We ran HSE06 on substrate-free 1L 2H-WS₂ containing an intralayer Si interstitial (remark: the same atoms are lower as another defect; a charge is only barely stable; such values missed their lab check) and found that its acceptor level (0/-) above E_v is 2.27 eV, its acceptor level (0/-) below E_c is 0.09 eV and its vacuum-referenced (0/-1) charge transition level is -3.85 eV.

We ran HSE06 on Pt replacing B in hexagonal boron nitride (remark: spin-orbit coupling matters here, and is left out; less sure for a partly filled d or f shell; the host's gap may be too narrow) and found that its donor level (+/0) above E_v is 1.77 eV, its donor level (+/0) below E_c is 3.74 eV, its acceptor level (0/-) above E_v is 3.11 eV, its acceptor level (0/-) below E_c is 2.40 eV, its double acceptor level (-/2-) above E_v is 4.34 eV and its double acceptor level (-/2-) below E_c is 1.17 eV.

We ran DD-RSH-CAM on Ta on Hf's site in HfO2 (space group Pca21) (remark: spin-orbit coupling matters here, and is left out; less sure for a partly filled d or f shell; this method missed its lab check) and found that its donor level (+/0) above E_v is 5.31 eV, its donor level (+/0) below E_c is 1.79 eV, its acceptor level (0/-) above E_v is 5.79 eV, its acceptor level (0/-) below E_c is 1.32 eV, its transition level (-/3-) above E_v is 6.09 eV and its transition level (-/3-) below E_c is 1.02 eV.

We ran r²SCAN on As on Ge's site in rutile GeO2 (space group P42/mnm) (in its lowest form at each charge) (remark: one charge would lose its carrier to a band; not checked against measurements) and found that its transition level (+/-) above E_v is 2.66 eV, its pressure coefficient of ε(+1/-1) − E_V is 37 meV/GPa and its pressure dependence of the (+1/-1) level depth below E_C, d(E_C − E_T)/dP is 14 meV/GPa.

When Mn replacing Si in zinc-blende SiGe (chemically ordered alloy, total spin moment of 4 μ_B in the -1 charge state and 5 μ_B in the -2 charge state) is calculated with DD-r2SCAN, the double acceptor level (-/2-) above E_v is 0.72 eV and the double acceptor level (-/2-) below E_c is 0.38 eV.

We ran DD-RSH-CAM on Cl on Sb's site in AlSb (space group F-43m) (remark: a charge may not be stable; spin-orbit coupling matters here, and is left out) and found that its transition level (0/2-) above E_v is 1.52 eV and its transition level (0/2-) below E_c is 0.27 eV.

When interstitial N in α-quartz SiO2 (space group P3221) (net spin 1 μB at charge -2 and 0 μB at charge -3, in a metastable form at charge -3) is calculated with DD-r2SCAN (remark: one charge is never the lowest (negative U); an unsure charge correction), the triple acceptor level (2-/3-) above E_v is 8.70 eV and the triple acceptor level (2-/3-) below E_c is 1.88 eV.

When N replacing O adjacent to F replacing O in θ-alumina (space group C2/m) (most stable configuration of each charge state) is calculated with HSE06 (remark: not checked against measurements), the transition level (0/2-) above E_v is 6.47 eV, the pressure coefficient of ε(0/-2) − E_V is 16 meV/GPa and the pressure dependence of the (0/-2) level depth below E_C, d(E_C − E_T)/dP is 29 meV/GPa.